{"compound": "tetragonal LaMgSbAs", "space_group": "P4/nmm", "method": "r2SCAN meta-GGA", "formation energy from the elements [eV/atom]": -1.00}
{"compound": "trigonal Al₂TeO₆", "space_group": "P3̄1m", "method": "r2SCAN+rVV10", "formation energy from the elements [eV/atom]": -2.37}
{"compound": "tetragonal LiMgIn₂", "space_group": "I4/mmm", "method": "r2SCAN meta-GGA", "formation energy from the elements [eV/atom]": -0.25}
{"compound": "orthorhombic ZnGa₂SnP₄", "space_group": "Pmm2", "method": "HSE06 hybrid DFT", "formation energy from the elements [eV/atom]": -0.35}
{"compound": "tetragonal Tl₄SnTe₃", "space_group": "I4/mcm", "method": "r2SCAN+rVV10", "formation energy from the elements [eV/atom]": -0.34}
{"compound": "Li2IBr", "space_group": "P3m1", "method": "r2SCAN+D4", "formation energy from the elements [eV/atom]": -1.51}
{"compound": "monoclinic BiHg₂BeF₇", "space_group": "Pc", "method": "HSE06 hybrid DFT", "formation energy from the elements [eV/atom]": -2.25}
{"compound": "cubic LiYAu₄", "space_group": "F4̄3m", "method": "r2SCAN meta-GGA", "formation energy from the elements [eV/atom]": -0.54}
{"compound": "K2PbIn2O6", "space_group": "C2/m", "method": "r2SCAN meta-GGA", "formation energy from the elements [eV/atom]": -1.62}
{"compound": "half-Heusler YPtSb", "method": "r2SCAN+rVV10", "formation energy from the elements [eV/atom]": -1.34}
{"compound": "orthorhombic KF₅", "space_group": "Imm2", "method": "r2SCAN+rVV10", "formation energy from the elements [eV/atom]": -1.05}
{"compound": "monoclinic ZrTi₂S₆", "space_group": "P2₁/m", "method": "r2SCAN+rVV10", "formation energy from the elements [eV/atom]": -1.59}